reaction 2 RuH2(PF3)4(g) + 3 SiH4(g) → Ru2Si3(s) + 8 PF3(g) + 8 H2(g) by ωB97M(2) with measured sublimation enthalpies and rev-vdW-DF2's formation energy of the solid (remark: the same calculation in ωB97M-V missed its lab check) → ΔH_298K for the reaction 1.57 eV
SiH$_4$ adsorbate on a GaN(10$\bar{1}$0) slab whose top Ga each carry one F and whose top N each carry one H, coverage 1.01 × 10¹⁴ cm⁻², molecular state by r2SCAN+rVV10 → adsorbate charge state from Bader charge analysis (net charge, electron gain negative) 0.03 e, adsorption-induced vacuum level shift -0.24 eV
an isolated pair of neutral Br and Ba atoms, lowest electronic state found, relative to the separate atoms by scalar-relativistic Hartree-Fock (remark: not checked against measurements) → E$_{int}$ at R = 0.3 Å 11289.1 eV, E$_{int}$ at R = 0.35 Å 7697.5 eV, E$_{int}$ at R = 0.4 Å 5288.7 eV, E$_{int}$ at R = 0.45 Å 3753.2 eV, E$_{int}$ at R = 0.5 Å 2761.5 eV, E$_{int}$ at R = 0.6 Å 1604.9 eV
HfSiO4 (space group I41/amd), Sn on Hf's site, charge -2, atom: O with 1 Si at 1.60 Å, 1 Hf at 2.10 Å and 1 Sn at 2.31 Å, 2.3 Å from the defect by r2SCAN ΔSCF (remark: such values missed their lab check) → O 1s core-level binding energy shift from the defect-free crystal -1.36 eV, initial-state O 1s binding-energy shift with respect to the pristine crystal -1.25 eV, final-state relaxation contribution to the O 1s BE shift from the perfect-lattice value -0.11 eV